Q: What does harmonic transition-state theory on RPBE//rev-vdW-DF2 give for the H-transfer step from adsorbed Mo(OH) to the Mo(110) surface, Mo(OH)* → MoO* + H*?
A: The log10 of the forward rate coefficient in s⁻¹ at 200 °C is 5.9, the log10 of the forward rate coefficient in s⁻¹ at 300 °C is 7.1, the log10 of the forward rate coefficient in s⁻¹ at 400 °C is 8.0 and the log10 of the reverse rate constant in s⁻¹ at 300 °C, per site at unit coverages is -0.7.

Q: What does harmonic transition-state theory on RPBE//rev-vdW-DF2 give for the reaction Ru(C2H5)Cp(CO)2* → Ru(C2H5)Cp(CO)* + CO* on Ru(0001) precovered with 3.1 C2H5 per nm² (1.59 nm² surface supercell) (remark: the barrier may be too high, as the path starts above the reactants' lowest state; may be too fast, as any rise to the separated fragments isn't counted; the reactant is unbound in this method, so this means little)?
A: The log10 of the forward rate coefficient in s⁻¹ at 200 °C is 8.6, the log10 of the forward rate coefficient in s⁻¹ at 300 °C is 9.5 and the log10 of the forward rate coefficient in s⁻¹ at 400 °C is 10.1.